{"compound": "Bi₂ScSbTe₆", "space_group": "No. 6", "system": "Se-for-Te substitution (site 1 of 6), 1 in 24", "method": "DD-RSH-CAM", "theoretical widest band gap in the vicinity of the Fermi level [eV]": 0.921, "theoretical gap between the highest occupied and lowest unoccupied levels [eV]": 0.921}
{"compound": "Mn₂BaGe₂(101) slab", "space_group": "No. 139", "system": "11.5 Å film", "method": "DFT-r2SCAN", "near-Fermi-level density of states (DOS, window half-width ≈ 0.2 eV) [states/eV per atom]": 0.563, "spin polarisation in the vicinity of the Fermi level [%]": -20.86, "maximum local spin moment [μ_B]": 3.550}
{"compound": "InLaOSe₂(100) slab", "space_group": "No. 129", "system": "4.1 Å film", "method": "HLE17", "conduction band minimum below the vacuum level [eV]": 4.99}
{"compound": "InYI₆", "system": "neutral Y antisite on the In site in a sheet, 32-atom cell", "method": "WC", "theoretical widest band gap in the vicinity of the Fermi level [eV]": 1.866, "theoretical gap between the highest occupied and lowest unoccupied levels [eV]": 1.866}
{"compound": "InBiO4", "space_group": "Cmmm", "system": "(010) surface, 10.6 Å film", "method": "WC", "remark": "doubtful: it includes the strain energy of another functional's geometry", "surface energy γ [J m-2]": 0.54}
{"compound": "La5AgIn4", "space_group": "P4/mmm", "system": "(110) surface, 7.8 Å film", "method": "DFT-HSE06", "remark": "doubtful: it includes the strain energy of another functional's geometry", "surface energy γ [J m-2]": 0.83}
{"compound": "Al₈Ag₇Ni", "space_group": "No. 221", "method": "DFT-PBEsol", "ΔE_f [eV/atom]": -0.07}
{"compound": "PdMg₅", "space_group": "No. 123", "system": "neutral Mg monovacancy (site 2 of 3), 24-atom cell", "method": "DFT-PBEsol", "near-Fermi-level density of states (DOS, window half-width ≈ 0.4 eV) [states/eV per atom]": 0.379}
{"compound": "VTa₄HfC₄", "space_group": "No. 166", "system": "neutral Ta monovacancy (site 1 of 2), 40-atom cell", "method": "DFT-r2SCAN", "average outward displacement of the defect's nearest neighbors [angstrom]": 0.039, "displacement d_max of the most displaced host atom [angstrom]": 0.065}
{"compound": "Sn₂La₂Sr(100) slab", "space_group": "No. 127", "system": "13.5 Å film", "method": "DFT (LDA)", "vacuum work function [eV]": 3.77}
{"compound": "NbTaTi₂O₈", "space_group": "No. 8", "system": "Cl-for-O substitution (site 1 of 8), 1 in 32", "method": "MACE-MPA-0 (machine-learned potential)", "ΔE_sub [eV]": 2.86}
{"compound": "Pb5STe4", "space_group": "C2/m", "system": "(010) surface, 4.5 Å film", "method": "DFT-PBEsol", "theoretical electronic band gap [eV]": 1.00}
{"compound": "SnTe₂(0001) slab", "space_group": "No. 164", "system": "22.8 Å film", "method": "DFT (LDA)", "theoretical electronic band gap [eV]": 0.00}
{"compound": "Fe₂RuScC", "space_group": "No. 123", "system": "neutral Ru antisite on the Fe site, 30-atom cell, from the pure elements", "method": "DFT-r2SCAN", "defect formation enthalpy ΔH_f [eV]": -0.59}
{"compound": "Y3Pd2Zn", "space_group": "P4/mmm", "system": "Co substituting for Pd, 1 in 8", "method": "SCAN+rVV10", "near-Fermi-level density of states (DOS, window half-width ≈ 0.4 eV) [states/eV per atom]": 0.643}
{"compound": "CrGeO₄", "space_group": "No. 109", "method": "BLYP", "near-Fermi-level density of states (DOS, window half-width ≈ 0.4 eV) [states/eV per atom]": 0.203, "spin polarisation in the vicinity of the Fermi level [%]": 99.61, "maximum local spin moment [μ_B]": 2.016}
{"compound": "IrN₂", "space_group": "No. 14", "system": "Cr-for-Ir substitution, 1 in 16", "method": "DFT-PBEsol", "remark": "doubtful: the moment doesn't fit the electron count, so bands are partly filled on this k-mesh", "net spin magnetisation per cell [μ_B]": 2.245, "maximum local spin moment [μ_B]": 1.883}
{"compound": "Al₃InP₃As(010) slab", "space_group": "No. 8", "system": "9.9 Å film", "method": "PBEsol+D3(BJ)", "remark": "doubtful: it includes the strain energy of another functional's geometry", "surface energy γ [J m-2]": 1.12}
{"compound": "Ga₄Zn₄Y₃", "space_group": "No. 12", "system": "neutral O at an interstitial site, 33-atom cell, from the pure elements", "method": "DFT-HSE06", "remark": "doubtful: it includes the strain energy of another functional's geometry", "defect formation enthalpy ΔH_f [eV]": -3.21}
{"compound": "Mg3NiO4", "space_group": "Pm-3m", "system": "Bi substituting for Ni, 1 in 8", "method": "optPBE-vdW", "remark": "doubtful: the moment doesn't fit the electron count, so bands are partly filled on this k-mesh", "net spin magnetisation per cell [μ_B]": 1.227, "maximum local spin moment [μ_B]": 1.251}
{"compound": "Cs₂GeI₄(100) slab", "space_group": "No. 139", "system": "5.8 Å film", "method": "DFT-HSE06", "conduction band minimum below the vacuum level [eV]": 3.00}
{"compound": "HfPd2In", "system": "(110) film, about 10 Å thick, with Al for the outermost In", "method": "DFT-PBEsol", "average nearest-neighbor distance ⟨d_NN⟩ [angstrom]": 2.684, "z_max − z_min of the atomic positions [angstrom]": 7.167, "nearest-neighbour distance from a substitution site to the rest of the slab [angstrom]": 2.695}
{"compound": "RuN2", "space_group": "Pnnm", "method": "DFT-HSE06", "ΔE_f [eV/atom]": 0.35}
{"compound": "In₂Hf₅", "space_group": "No. 12", "method": "DFT-HSE06", "theoretical electronic band gap [eV]": 0.00}